Computed values

Mg$_{4}$SSe$_{2}$Te in #25, at 2 GPa by DFT-r2SCAN => calculated band gap 2.62 eV
Pt2Cu2Zn in R-3m by HISS => calculated band gap 0.00 eV
Ta$_{8}$Co$_{2}$AlGa in #89 by DFT-HSE06 => calculated band gap 0.00 eV
antifluorite lithium sulphide in #225 by DFT-PBEsol => calculated band gap 3.20 eV